Simulation summary

At the HSE06 level, Ti<sub>3</sub>MoIn<sub>2</sub> (P4/mmm) (remark: doubtful: it includes the strain energy of another functional's geometry) shows an energy of formation of -0.25 eV/atom. At the HSE06 level, RbHgAuS2 (Cmme) shows an energy of formation of -0.58 eV/atom. According to WC, GaPS₂Se₂ (C2, no. 5) has an energy of formation of -0.34 eV/atom. At the HSE06 level, PbCd2STe2 (P3m1) shows an energy of formation of -0.50 eV/atom. At the TM level, ordered AuIn<sub>0.5</sub>Ga<sub>0.5</sub>SeTe (C2) (remark: doubtful: it includes the strain energy of another functional's geometry) shows an energy of formation of -0.13 eV/atom. According to r²SCAN+rVV10, Ti<sub>2</sub>W<sub>3</sub>S<sub>4</sub>Se<sub>6</sub> (P3m1) has an energy of formation of -0.83 eV/atom. According to MS-PBEl, MgYSc<sub>2</sub>O (P4/mmm) has an energy of formation of -1.18 eV/atom. At the BLYP+D3(BJ) level, ordered In<sub>0.2</sub>Ga<sub>0.4</sub>Al<sub>0.4</sub>Sb (I-4m2) (remark: doubtful: it includes the strain energy of another functional's geometry) shows an energy of formation of -0.15 eV/atom. According to r²SCAN, CsLiSe (P-6m2) has an energy of formation of -1.34 eV/atom. According to PET-OMat-S (machine-learned potential), WVIr2 (P4/mmm) has an energy of formation of -0.39 eV/atom. At the HSE06 level, MoIr<sub>2</sub>Al (P4/mmm) shows an energy of formation of -0.74 eV/atom. According to HSE06, TiHf<sub>2</sub>Ge<sub>6</sub> (C222) has an energy of formation of -0.43 eV/atom. At the BLYP level, MgPtZn (Amm2) shows an energy of formation of -0.69 eV/atom. At the GGA-PBEsol level, K<sub>2</sub>WO<sub>2</sub>F<sub>4</sub> (C2/m) shows an energy of formation of -2.56 eV/atom. According to r²SCAN+SOC, Na2TlBiI4Br2 (P1) has an energy of formation of -1.11 eV/atom. At the PET-MAD-S 1.6 (machine-learned potential) level, PdGa<sub>2</sub> (I4/mcm) shows an energy of formation of -0.40 eV/atom. At the LDA level, HfSi<sub>3</sub>C<sub>4</sub> (P-4m2) (remark: doubtful: it includes the strain energy of another functional's geometry) shows an energy of formation of -0.09 eV/atom. At the r²SCAN level, HfTaSi<sub>2</sub>C<sub>4</sub> (P3m1) shows an energy of formation of -0.17 eV/atom. According to r²SCAN, ordered Cd<sub>0.2</sub>Zn<sub>0.8</sub>Se<sub>0.8</sub>Te<sub>0.2</sub> (Imm2) has an energy of formation of -0.75 eV/atom. At the HSE06 level, ordered SnS<sub>0.75</sub>Se<sub>0.25</sub> (C2/m) shows an energy of formation of -0.35 eV/atom. At the LDA level, SrCaMgPAs (Cmc2<sub>1</sub>) shows an energy of formation of -1.15 eV/atom. According to rMS-RPBEl, PdNiCuIn (I-4m2) has an energy of formation of -0.22 eV/atom. According to r²SCAN, LaZn<sub>2</sub>GaAl (Imm2) has an energy of formation of -0.54 eV/atom. At the GGA-PBEsol level, SnAg₂BeSe₄ (I4̄, no. 82) shows an energy of formation of -0.34 eV/atom.